First-principles data

When Eu$_2$PBr (space group R$\bar{3}$m) is calculated with r²SCAN+rVV10, the d ln μ/d ln V of the magnetic moment μ is 0.01 and the B is 37.2 GPa.